DFT results

monoclinic Co2IrLa (C2/m, #12) / HSE06 / calculated bandgap 0.00 eV